| Crystal | Case | Functional | Remark | Result |
|---|---|---|---|---|
| oxygen vacancy with incorporated chlorine near the interface between amorphous HfO₂ and the amorphous InGaZnO₄ beneath it | z = 5.7 Å into amorphous HfO₂, with z = 0 at interface 1 | r²SCAN | one site in one model; a lower structure may be missing; the defect moves or rebonds away from this site; includes a wider rearrangement of the stack; not checked against measurements | binding energy of Cl relative to a free Cl atom (positive if bound), charge state +2 before and after binding 1.13 eV |
| Cl-decorated V_O near the interface between amorphous HfO₂ and monolayer WSe₂ | z = 2.0 Å into amorphous HfO₂, with z = 0 at interface 1 | HSE06+D3(BJ) | one site in one model; the defect moves or rebonds away from this site; includes a wider rearrangement of the stack; a lower structure may be missing; not checked against measurements | binding energy (positive if bound) relative to a free Cl atom, Fermi level at the VBM of monolayer WSe₂ 3.73 eV; binding energy (positive if bound) relative to a free Cl atom, Fermi level at mid-gap of monolayer WSe₂ 4.60 eV; energy released on binding a free Cl atom, Fermi level at the conduction band minimum of monolayer WSe₂ 5.47 eV |
| a Si dangling bond (backed by two O and one Si) with added Cl near the interface of SiO2 on Si(001) (model 2) | 0.9 Å into the amorphous SiO2 from interface 1 | HISS | one site in one model; the defect moves or rebonds away from this site; the site was built around H, so may be tight; a lower structure may be missing; not checked against measurements | Cl binding energy with respect to the isolated atom, Fermi energy at the valence-band edge of Si (positive if binding is favourable) 2.37 eV; E_bind (isolated Cl atom reference, EF = EV + Eg/2 of Si, > 0 if bound) 3.07 eV; Cl binding energy with respect to the isolated atom, Fermi energy at the conduction-band edge of Si (positive if binding is favourable) 3.78 eV |
| Cl-decorated V_S near the interface between amorphous Al₂O₃ and monolayer MoS₂ | 1.5 Å from interface 1, on the MoS₂ monolayer side | r2SCAN+rVV10 | one site in one model; not checked against measurements | binding energy of Cl relative to a free Cl atom (positive if bound), charge state 0 before and after binding 3.35 eV; binding energy (positive if bound) relative to a free Cl atom, Fermi level at the VBM of monolayer MoS₂ 4.69 eV; binding energy (positive if bound) relative to a free Cl atom, Fermi level at mid-gap of monolayer MoS₂ 3.83 eV |
| C dangling bond (backed by three Si, a C adatom over a second-layer C) with added Cl near the interface of SiO2 on the polar faces of 4H-SiC | in a-SiO₂ 0.4 Å from interface 1, the Si-face 4H-SiC(0001)/a-SiO₂ interface | HSE | one site in one model; the site was built around H, so may be tight; a lower structure may be missing; the passivant also bonds to other atoms; the defect moves or rebonds away from this site; not checked against measurements | binding energy relative to an isolated Cl atom (positive if bound) with the Fermi level at the 4H-SiC valence band maximum 2.28 eV |
| a Ga dangling bond (backed by three N) with added Cl near the interface of SiO2 on the polar faces of Al0.25Ga0.75N | 0.6 Å into the Al0.25Ga0.75N from interface 1, the metal face, (0001), of Al0.25Ga0.75N against SiO2 | r²SCAN | one site in one model; the site was built around H, so may be tight; a lower structure may be missing; the passivant doesn't stay bonded at the defect; the defect moves or rebonds away from this site; not checked against measurements | binding energy of Cl relative to a free Cl atom (positive if bound), charge state 0 before and after binding 3.83 eV; Eb vs. free Cl atom (EF = EV of Al₀.₂₅Ga₀.₇₅N, positive when bound) 1.46 eV; energy released on binding a free Cl atom with the Fermi level in the middle of the Al₀.₂₅Ga₀.₇₅N band gap 2.91 eV; Cl removal energy referenced to the free atom at EF = Ev + Eg of Al₀.₂₅Ga₀.₇₅N (positive if bound) 3.83 eV |
| Cl-decorated V_S near the interface between amorphous SiO₂ and monolayer MoS₂ | 1.5 Å from interface 1, on the MoS₂ monolayer side | HSE06+D3(BJ) | one site in one model; a broken-symmetry spin state; not checked against measurements | binding energy of Cl relative to a free Cl atom (positive if bound), charge state -1 before and after binding 3.02 eV; energy released on binding a free Cl atom, Fermi level at the conduction band minimum of monolayer MoS₂ 3.02 eV |